Calculated properties

Calculations on tetragonal AuCu₄Zn₄ (I4/mmm) with r²SCAN yield a density of states within about 0.4 eV of the Fermi level of 0.261 states/eV per atom.
Calculations on orthorhombic CoNi₃Si₄Yb₂ (C222) with r²SCAN+SOC (remark: 4f moments left out) yield a density of states within about 0.4 eV of the Fermi level of 0.523 states/eV per atom, a largest spin moment on one atom of 0.820 μB and a largest orbital moment on one atom, in size of 0.031 μB.
With HSE06, we obtain for neutral V_C (site 3 of 3) in monoclinic C₃N₅Zr₈ (Cm) (48-atom cell) a density of states within about 0.4 eV of the Fermi level of 0.224 states/eV per atom.
With GGA-PBEsol, we obtain for LiLaGe2 (Pnma) a density of states within about 0.4 eV of the Fermi level of 0.293 states/eV per atom.
Calculations on neutral Fe_Ni (site 4 of 5) in monoclinic Fe₃Ni₈Pt (P2/m) (24-atom cell) with GGA-PBEsol yield a density of states within about 0.4 eV of the Fermi level of 0.874 states/eV per atom, a spin polarisation near the Fermi level of -54.30 %, a net spin moment of the cell of 29.91 μB and a largest spin moment on one atom of 2.900 μB.
With r²SCAN+SOC, we obtain for Zn_Ge in monoclinic GeMo₄Si₂V (C2/c) (1 in 4) a density of states within about 0.4 eV of the Fermi level of 0.579 states/eV per atom.
With r²SCAN+rVV10, we obtain for Ir_Y in AlB2-type yttrium diboride (1 in 8) a density of states within about 0.4 eV of the Fermi level of 0.202 states/eV per atom.
Calculations on hexagonal GaNiV (P6₃/mmc) with r²SCAN+rVV10 yield a density of states within about 0.4 eV of the Fermi level of 0.985 states/eV per atom.
Calculations on neutral Hf_Pt (next to 12 Pt) in monoclinic HfPt₇ (C2/m) (32-atom cell) with GGA-PBEsol yield a density of states within about 0.4 eV of the Fermi level of 0.740 states/eV per atom.
With r²SCAN, we obtain for a neutral Pt vacancy in CaYPt2 (P4/mmm) (32-atom cell) a density of states within about 0.4 eV of the Fermi level of 0.426 states/eV per atom.
Calculations on La_Sr (site 3 of 3) in monoclinic CaSr₅Zn₆ (C2/m) (1 in 15) with r²SCAN+SOC yield a density of states within about 0.4 eV of the Fermi level of 0.675 states/eV per atom.
With rMS-RPBEl, we obtain for orthorhombic CuMn₃O₄ (Fmmm) a density of states within about 0.4 eV of the Fermi level of 0.315 states/eV per atom, a spin polarisation near the Fermi level of -17.29 % and a largest spin moment on one atom of 3.257 μB.